Calculations on rhombohedral ordered Ga0.5Al0.5N (R3m) with DFT (PBEsol) yield a c33 of 412.5 GPa, a c44 of 95.03 GPa, a Poisson's ratio from the Hill-averaged bulk and shear moduli of 0.261, a calculated Vickers hardness (empirical relation) of 16.79 GPa, an isotropic aggregate VP of 8.523 km/s and a shear sound speed (polycrystalline) of 4.849 km/s.
Calculations on tetragonal B3N2As (I-4m2) (-1.6% biaxial strain in the (001) plane) with DFT (PBEsol) yield a c33 of 563.9 GPa, a c44 of 262.5 GPa, an E(ε) − E(0) of 7.443 meV atom⁻¹, a mean in-plane normal stress in the tension-positive convention of -9.429 GPa, a Poisson's ratio from the Hill-averaged bulk and shear moduli of 0.174 and an isotropic aggregate VP of 11.16 km/s.